compound; space group; system; theory; remark; enthalpy of formation [eV atom⁻¹]
CuPd3Au2Sn8; No. 6; -; DFT-PBEsol; -; -0.34
Na2Bi2O2SSe; Cmm2; Cmm2 order; DFT-PBEsol; doubtful: it relaxed to a cell whose proportions differ from the given one's by over 8%; -0.96